Computed values

At the DFT (r2SCAN) level, the recoil ejection of F from the surface of H/Si(111) (initially one H atop each surface Si) with 7.8 × 10¹⁴ cm⁻² of the H replaced by F (outermost F atom with 1 F-Si bond to the surface, recoil along the outward surface normal, 1.15 nm² cell, 0 K) (remark: Bader's method divides the host's own bonds unreliably) shows a mean Bader charge ⟨q_Si⟩ of its bonding partners before the recoil of 0.76 e.